First-principles data

gas-phase reaction CHCl3 → CCl3 + H by a collision-limit estimate on ωB97M(2)//PBE0-D3(BJ) (remark: not checked against measurements) → log₁₀ of the upper-bound high-pressure-limit rate coefficient in s⁻¹ at 200 °C -26.2, log₁₀ of the upper-bound high-pressure-limit rate coefficient in s⁻¹ at 300 °C -18.7, log₁₀ of the upper-bound high-pressure-limit rate coefficient in s⁻¹ at 400 °C -13.3
gas-phase reaction MoO2I2 → MoOI2 + O by a collision-limit estimate on PBE0-D3(BJ) (remark: not checked against measurements) → log₁₀ of the upper-bound high-pressure-limit rate coefficient in s⁻¹ at 200 °C -44.2, log₁₀ of the upper-bound high-pressure-limit rate coefficient in s⁻¹ at 300 °C -33.4, log₁₀ of the upper-bound high-pressure-limit rate coefficient in s⁻¹ at 400 °C -25.8
the gas-phase reaction Zr(iPr)(OMe)3 → Zr(OMe)3 + iPr by a collision-limit estimate on ωB97M-V//PBE0-D3(BJ) (remark: not checked against measurements) → log₁₀ of the upper-bound high-pressure-limit rate coefficient in s⁻¹ at 200 °C -8.5, log₁₀ of the upper-bound high-pressure-limit rate coefficient in s⁻¹ at 300 °C -3.5, log₁₀ of the upper-bound high-pressure-limit rate coefficient in s⁻¹ at 400 °C 0.0
the gas-phase reaction HfF4(NH2Me) → HfF4 + MeNH2 by a collision-limit estimate on CCSD(T)//PBE0-D3(BJ) (remark: not checked against measurements) → log₁₀ of the upper-bound high-pressure-limit rate coefficient in s⁻¹ at 200 °C 5.1, log₁₀ of the upper-bound high-pressure-limit rate coefficient in s⁻¹ at 300 °C 7.3, log₁₀ of the upper-bound high-pressure-limit rate coefficient in s⁻¹ at 400 °C 8.8